DFT results

AlCo2La2As in P4mm, neutral As-site vacancy, 24-atom cell, chemical potentials of the pure elements; PBE; formation enthalpy 3.79 eV
WNbO4 in P-6m2, neutral Nb-site vacancy, 24-atom cell, chemical potentials of the pure elements; PBE+D3(BJ); formation enthalpy 2.68 eV
SnMnAu in F-43m, neutral Sn-site vacancy, 24-atom cell, chemical potentials of the pure elements; BLYP (remark: doubtful: it includes the strain energy of another functional's geometry); formation enthalpy 1.18 eV
Al2LiNaSe4 in C222_1, neutral Na-site vacancy, 32-atom cell, chemical potentials of the pure elements; LDA (remark: doubtful: it includes the strain energy of another functional's geometry); formation enthalpy 3.26 eV
alpha-tungsten, neutral vacancy, 32-atom cell, chemical potentials of the pure elements; EAM (force field); formation enthalpy 3.58 eV [observed: W (Im-3m): vacancy formation energy = 4 eV (positron annihilation)]
HgCd2S3 in P3m1, neutral Cd-site vacancy (site 1 of 4), 36-atom cell, chemical potentials of the pure elements; PBE+D3 (remark: doubtful: it includes the strain energy of another functional's geometry); formation enthalpy 3.81 eV
SrAl2Si2 in P-3m1, neutral N interstitial, 45-atom cell, from the pure elements; r2SCAN (remark: doubtful: it includes the strain energy of another functional's geometry); formation enthalpy -0.31 eV
NaBiS2 (sodium bismuth sulfide) in R-3m, neutral Na on the Bi site, 28-atom cell, chemical potentials of the pure elements; LDA (remark: doubtful: it includes the strain energy of another functional's geometry); formation enthalpy 0.66 eV